| Formula | Space group | Case | experiment | Functional | Remark | Theoretical band gap [eV] |
|---|---|---|---|---|---|---|
| PbH3F | Pnma | - | - | r2SCAN+D3(BJ) | - | 4.5 |
| RhSBr | P3m1 | - | - | LDA | - | 0.6 |
| WTiO4 | I41md | +2.4% biaxial strain parallel to (001) | - | WC | - | 0.0 |
| LiTaOsSn | F-43m | - | - | r2SCANh | - | 1.3 |
| monteponite (CdO) | - | - | optical gap = 2.1 eV (mostly optical data, may exceed electronic gap) | MGGAC | - | 0.3 |
| hexagonal ZrO | - | - | - | HSE12s | - | 0.0 |
| CdInSbTe | R3m | - | - | PBEsol0 | - | 1.5 |
| Ti2MoPt | P4/mmm | - | - | LDA | - | 0.0 |
| SiGe | P-4m2 | +1.5% biaxial strain in the (100) plane | Si0.5Ge0.5 (alloy, amorphous): optical gap = 1.45 eV (film, hydrogenated a-Si,Ge:H, about 50 at.% Ge, glow discharge, Tauc plot) | B3LYP | - | 1.5 |
| HfTi2Cr2N5 | R3m | ordered, space group R3m, 30% unlike pairs | - | HSE06 | not the ground state | 0.0 |
| Nb2Te9 | C2/c | - | - | rev-vdW-DF2 | doubtful: the gap is so narrow that the bands may be crossed or inverted | 0.1 |
| Ag2AuSb4 | C2/m | fixed Ag2AuIn4 cell | - | HSE06 | - | 0.0 |